Simulation summary

With r2SCAN meta-GGA, we obtain for Heusler FeCo2In (Fm-3m) (+3% biaxial strain in the (001) plane) a calculated band gap of 0.00 eV.
Experimentally, ZnS0.5Te0.5 (alloy) has a band gap of 2.36 eV. With SCAN, we obtain for trigonal ordered ZnS0.5Te0.5 (P3m1, #156) a calculated band gap of 0.65 eV.
Experimentally, Nb2O5 (amorphous) has a band gap of 3.4 eV. Calculations on Nb2O5 (Pbam) with HSE06 hybrid DFT yield a calculated band gap of 3.84 eV.
Calculations on tetragonal SrAl2HfO6 (P4/mmm, #123) with DFT (PBE) yield a calculated band gap of 2.18 eV.
Calculations on rhombohedral RbLiTaNbO6 (R3m, #160) with HSE06@PBE yield a calculated band gap of 4.25 eV.
As measured, In0.5Ga0.5As (alloy, F-43m) has a band gap of 0.72 eV (polycrystal, 300 K, direct, n = 5e16 to 2.5e18 cm-3, photoconductivity). With PBE0, we obtain for orthorhombic ordered In0.5Ga0.5As (Aem2, #39) (under uniaxial strain of -0.5% in the [001] direction) a calculated band gap of 1.47 eV.
With DFT (PBEsol), we obtain for orthorhombic Ni2AuIn3 (Cccm, #66) (at a pressure of 2.5 GPa) a calculated band gap of 0.00 eV.
Calculations on a 2D slab of ZrSnTe4 (under an in-plane biaxial strain of -2%) with revPBE yield a calculated band gap of 0.00 eV.